Formula	Space group	experimental value	Method	Result
HfZrAs2Se2	Imm2	-	r²SCAN	NN As–As separation 2.48 Å; Hf–Se nearest-neighbor distance 2.71 Å; Zr–Se nearest-neighbor distance 2.74 Å
KNaGa$_{2}$Br$_{8}$	R$\bar{3}$, rhombohedral	-	r²SCAN+rVV10	electron band mass 0.48 mₑ
Mg3Ni3PtO8	R-3m	-	r²SCAN+U	average volume of magnesium atoms by Bader partitioning 4.5 Å^3; average volume of nickel atoms by Bader partitioning 8.8 Å^3; average volume of platinum atoms by Bader partitioning 11.7 Å^3; average volume of oxygen atoms by Bader partitioning 12.3 Å^3
YRh$_{3}$Ge$_{2}$	P6/mmm, hexagonal	-	r²SCAN	width of the hyperbolic region 0.00 eV; mean ε2 over 800–2500 nm (interband only, no Drude term) 29
CaPd$_{3}$O$_{6}$	Cmmm, orthorhombic	-	r²SCAN shifted to the HSE06 gap	RI (long-wavelength limit) 3.22; high-frequency relative permittivity 10.4; RI at 589 nm 3.91; Δn(λ → ∞) 0.243; optical anisotropy Δn (589 nm) 0.116; absorption threshold for vertical transitions at α = 1 μm⁻¹ 1.51 eV
Rh$_{4}$Cu$_{3}$	I4/mmm, tetragonal	-	r²SCAN	number of electrons in occupied 4d states per Rh atom 8.2; DOS-weighted average of E − E$_{F}$ over occupied Rh 4d states -2.95 eV; number of electrons in occupied 3d states per Cu atom 9.7; DOS-weighted average of E − E$_{F}$ over occupied Cu 3d states -2.72 eV
Ag$_{2}$Hf$_{3}$OF$_{12}$	R$\bar{3}$m, rhombohedral	-	r²SCAN shifted to the HSE06 gap	ordinary refractive index at 589 nm 1.66; refractive index n$_{c}$ at 589 nm 1.68
C$_{11}$H$_{12}$O$_{5}$	P1, triclinic	-	r²SCAN with spin–orbit coupling	spin splitting of the valence band 0.00 meV; CB spin splitting 0.00 meV
SrZnOS	Pnma	-	r²SCAN	V$_{zz}$(Sr) 7.09 ×10²¹ V/m²; asymmetry parameter η of the Sr EFG tensor 0.61; magnitude of C$_{Q}$(Sr) 52.3 MHz; highest zero-field quadrupole resonance frequency of the Sr nuclei 8.44 MHz; V$_{zz}$(Zn) -5.91 ×10²¹ V/m²; asymmetry parameter η of the Zn EFG tensor 0.37
C$_{11}$H$_{14}$ClN$_{3}$O	P2$_{1}$, monoclinic	-	r²SCAN+rVV10	V$_{zz}$(O) -14.1 ×10²¹ V/m²; asymmetry parameter η of the O EFG tensor 0.38; magnitude of C$_{Q}$(O) 8.70 MHz; highest zero-field quadrupole resonance frequency of the O nuclei 2.54 MHz; V$_{zz}$(Cl) -3.35 ×10²¹ V/m²; asymmetry parameter η of the Cl EFG tensor 0.48
EuI3O9	P21/c	EuI3O9 (phase not stated): density 5.65 g/cm³ (calculated X-ray density), formation enthalpy -308.4 kcal/mol (298 K)	r²SCAN	energy above hull (E$_{hull}$) 0.0 meV/atom; crystal binding energy relative to isolated atoms 3.34 eV/atom; density 5.70 g/cm^3; energy of formation including the spin-orbit interaction -0.910 eV/atom
β-HfB$_{2}$O$_{5}$	-	-	r²SCAN	stiffness coefficient c$_{11}$ 420 GPa; stiffness coefficient c$_{12}$ 146 GPa; stiffness coefficient c$_{13}$ 110 GPa; stiffness coefficient c$_{22}$ 470 GPa; stiffness coefficient c$_{23}$ 159 GPa; stiffness coefficient c$_{33}$ 462 GPa